Calculated properties

We ran BLYP on a substitutional Si impurity at the O site (SiO) (next to 1 Ni) in rhombohedral barium nickel oxide (Ba$_{3}$NiO$_{4}$) (#167) (with 12.5% silicon) (remark: doubtful: the moment doesn't fit the electron count, so bands are partly filled on this k-mesh) and found that its total spin magnetic moment of the cell is 3.689 μ_B and its maximum spin magnetic moment on a single atom is 1.262 μ_B.
We ran HSE06 on hexagonal intermetallic CrRu$_{3}$(10-10) surface (#194) (film 11.5 angstroms in thickness) and found that its theoretical E$_{gap}$ is 0.0 eV.
We ran PBEsol on Ag substituting for Cu (4-fold site) in Y2Cu3GaGe4 (C222) (1 in 9) and found that its average DOS within approximately ±0.4 eV of the Fermi level is 0.236 states/eV per atom.
We ran HSE06 on rhombohedral ordered PbS$_{0.5}$Te$_{0.5}$(11-20) surface (#160) (film 12.8 angstroms in thickness) and found that its theoretical E$_{gap}$ is 1.6 eV.
We ran optPBE-vdW on the (010) face of monoclinic zirconium niobium carbide (Zr$_{5}$NbC$_{6}$) (#12) (film 9.8 angstroms in thickness) and found that its average DOS within approximately ±0.2 eV of the Fermi level is 0.354 states/eV per atom.
When the (10-10) surface of hexagonal Na3P (P63/mmc) (8.5 Å film) is calculated with PBEsol, the surface energy γ is 0.8 J m-2.
When neutral antisite vanadium on the Ag sublattice in tetragonal potassium silver vanadium oxide (KAg$_{2}$VO$_{4}$) (#121) (32 atoms/cell) is calculated with r2SCAN (remark: doubtful), the maximum spin magnetic moment on a single atom is 1.638 μ_B.
We ran r2SCAN on the (010) face of monoclinic zirconium nickel sulfide (Zr$_{2}$NiS$_{4}$) (#8) (film 3.6 angstroms in thickness) and found that its theoretical E$_{gap}$ is 1.0 eV.
When rhombohedral lutetium thallium sulfide (LuTlS$_{2}$) (#166) is calculated with PBEsol, the theoretical direct gap E$_{g}$,dir is 2.265 eV.
When the (010) face of orthorhombic rhodium boride (Rh$_{2}$B) (#62) (film 7.5 angstroms in thickness) is calculated with PBEsol, the average DOS within approximately ±0.2 eV of the Fermi level is 1.039 states/eV per atom.
When monoclinic ordered InP$_{0.6}$Sb$_{0.4}$(100) surface (#5) (film 19.4 angstroms in thickness) is calculated with r2SCAN+D3(BJ), the electron affinity (EA) is 3.5 eV.
We ran HSE06+D3(BJ) on a substitutional S impurity at the Se site (SSe) (site 1 of 2) in 3R-niobium diselenide (1 out of 32) (remark: doubtful: the cells may differ in a second way, such as a distortion that only some of them made, so their differences needn't come from the stated change) and found that its average DOS within approximately ±0.4 eV of the Fermi level is 0.428 states/eV per atom.
When cubic strontium titanium oxide (Sr$_{6}$TiO$_{8}$) (#225) is calculated with HSE06, the cell volume per atom is 17 Å³ per atom.
We ran r2SCAN+D3(BJ) on a two-dimensional structure of monoclinic cadmium zinc selenide (CdZn$_{2}$Se$_{3}$) (#11) (layer count 1) and found that its IP is 6.3 eV.
We ran HSE06 on trigonal SrPtTeO$_{6}$ (#149) and found that its theoretical direct gap E$_{g}$,dir is 4.233 eV.
When a two-dimensional structure of hexagonal GeI$_{2}$ (germanium diiodide) (#186) (layer count 1) is calculated with MS0, the electron affinity (EA) is 3.6 eV.
When a (001) film of CmAs (about 12 Å thick) is calculated with HISS, the theoretical E$_{gap}$ is 0.0 eV.
When the (0001) face of rhombohedral magnesium nickel oxide (MgNiO$_{3}$) (#148) (film 13.5 angstroms in thickness) is calculated with HISS, the IP is 8.9 eV.
When a substitutional vanadium impurity at the Ca site in monoclinic CaAl$_{2}$O$_{4}$ (monocalcium aluminate) (#11) (1 out of 4) is calculated with GW (G₀W₀@r2SCAN), the theoretical largest spacing between adjacent energy levels near the Fermi level is 4.752 eV and the theoretical energy gap between occupied and unoccupied states is 4.752 eV.
We ran CHGNet 0.3.0 (machine-learned potential) on monoclinic Ti$_{3}$C$_{2}$O (#12) and found that its cell volume per atom is 10 Å³ per atom.
We ran HSE06 on the (10-10) surface of SrAgIn (P-62m) (20.2 Å film) and found that its theoretical E$_{gap}$ is 0.0 eV.
We ran SOGGA on a substitutional N impurity at the C site (NC) (next to 4 Si) in orthorhombic GeSi$_{2}$C$_{2}$Sn (#25) (1 out of 8) and found that its ΔE$_{sub}$ is -0.8 eV.
When orthorhombic cerium nickel silicide (CeNiSi$_{4}$) (#63) is calculated with HSE06 (remark: doubtful: the average over energy may be far from the value at the Fermi level itself, and can even change the other way), the average DOS within approximately ±0.4 eV of the Fermi level is 0.360 states/eV per atom.
We ran r2SCAN on tetragonal NbSiSb(100) surface (#129) (film 5.4 angstroms in thickness) and found that its work function is 4.4 eV.
When a slab model of the (010) surface of intermetallic Mn$_{2}$Ir (≈7 Å thick, Ir → Pt substitution at the outermost Ir sites) is calculated with PBEsol (remark: doubtful), the work function is 4.5 eV.
When the (010) surface of Ti4In (Immm) (3.9 Å film) is calculated with HSE06, the theoretical E$_{gap}$ is 0.0 eV.
When monoclinic intermetallic Ta$_{6}$Nb$_{5}$(100) surface (#12) (film 5.9 angstroms in thickness) is calculated with HSE06, the work function is 3.5 eV.
We ran r2SCAN+rVV10 on the (0001) face of rhombohedral rhodium nickel silicide (Rh$_{4}$NiSi$_{2}$) (#166) (film 13.1 angstroms in thickness) and found that its average DOS within approximately ±0.2 eV of the Fermi level is 0.727 states/eV per atom, its spin polarization ratio near the Fermi energy is -45.12 % and its maximum spin magnetic moment on a single atom is 0.859 μ_B.
We ran PBEsol on a substitutional Ca impurity at the Ba site (CaBa) in tetragonal barium gadolinium palladium oxide (BaGd$_{2}$PdO$_{5}$) (#127) (1 out of 4) and found that its unit-cell edge length a is 6.535 Å, its cell parameter along the c axis is 5.830 Å, its average nearest-neighbor distance at the 14-coordinate dopant site is 2.998 Å and its change in cell volume per atom is -0.624 %.
We ran PBEsol on tetragonal intermetallic Ti$_{3}$Zn$_{2}$Ga (#123) and found that its lowest ω$_{opt}$(Γ) (< 0 if imaginary) is 107.8 cm⁻¹.
We ran PBEsol on Sb substituting for Pb in CsKMgPb (Pm) (1 in 12) and found that its ΔE$_{sub}$ is -0.8 eV.
When a (010) film of FePd5 (about 11 Å thick, with Pt for the outermost Pd) is calculated with WC, the work function is 5.3 eV.